According to LDA, the (0 0 1) facet of CrAsTe [P2_13] (slab thickness = 12.5 Å) has a maximum site-projected spin moment of 3.416 μ_B.

According to MACE-MPA-0 (machine-learned potential), calcium yttrium hafnium arsenide (Ca3YHf2As6) [C2/m] has a bulk modulus of 67 GPa.

At the SevenNet-0+D3(BJ) (machine-learned potential) level, ScSiGeTaO8 [I-4m2] shows a heat of formation of -2.7 eV per atom.

According to r2SCAN+D3(BJ), Ru4SeCl9Br2 [Pmm2] (dopants on mutually distant sites) has a density of states within about 0.4 eV of the Fermi energy of 0.625 states/eV per atom and a pair interaction energy (negative = attractive) of 0.083 eV.

According to PBEsol, Sb at the S position (Sb_S) (3-fold site) in potassium strontium zinc sulfide (K2SrZn2S4) [C2/m] (substitution level 1/24) has a M_tot per cell of 1 μ_B and a maximum site-projected spin moment of 0.286 μ_B.

According to HSE06, a (11-20)-oriented slab of potassium zinc phosphide (KZnP) (slab thickness of about 10 Å, indexed in the ordered cell, K atoms nearest the surface replaced with Cs) has a calculated band gap Eg of 1.9 eV.

At the r2SCAN+D3(BJ) level, Nb3TeSe [Fmm2] shows a crystal density of 7.727 g/cm^3, a ⟨dNN⟩ of 2.724 Å, a lattice parameter a of 4.858 Å, a cell parameter along the b axis of 14.62 Å, a cell parameter along the c axis of 17.62 Å and a mean bond length at the Te site for 5-fold coordination of 2.887 Å.

According to LDA, neutral antisite Y on the Zn sublattice (Y_Zn) in yttrium iron zinc carbide (Y2FeZnC) [P4/mmm] (30 atoms per supercell) has a density of states within about 0.4 eV of the Fermi energy of 0.631 states/eV per atom and a maximum site-projected spin moment of 0.004 μ_B.

At the BEEF-vdW level, intermetallic Au7In2Ga2 [C2/m] (remark: doubtful: it relaxed to a cell whose proportions differ from the given one's by over 8%) shows a density of states within about 0.4 eV of the Fermi energy of 0.295 states/eV per atom.

According to r2SCAN, the (1 0 0) facet of cesium copper tribromide (CsCuBr3) [I4/mmm] (slab thickness = 3.7 Å) has a surface energy σ of 0.2 J m-2.

At the PBEsol level, neutral antisite Cu on the Nb sublattice (Cu_Nb) in intermetallic NbPdCu4 [F-43m] (relative to the pure elements, supercell of 24 atoms) shows a ΔEf of 0.9 eV.

According to HSE06, the (1 0 0) facet of intermetallic MgPtGa3 [I4mm] (slab thickness = 3.8 Å) has a calculated band gap Eg of 0.0 eV.

According to HSE06, Al at the In position (Al_In) (next to 3 Co and 3 Cu) in intermetallic CoCuIn3 [P3m1] (substitution level 1/18) has a density of states within about 0.4 eV of the Fermi energy of 0.302 states/eV per atom.

At the PBEsol level, titanium niobium carbide (TiNbC2) [P4/mmm] shows a heat of formation of -0.8 eV per atom.

At the PBEsol level, NbWSi2C4 [P3m1] shows an average volume per atom of 12 Å³/atom.

According to PBEsol, Ta2NbCoWMo4 [Cm] has a crystal density of 12.80 g/cm^3, a ⟨dNN⟩ of 2.673 Å, a lattice parameter a of 13.31 Å, a cell parameter along the b axis of 3.170 Å, a cell parameter along the c axis of 6.998 Å and a conventional unit-cell parameter β of 108.2 degrees.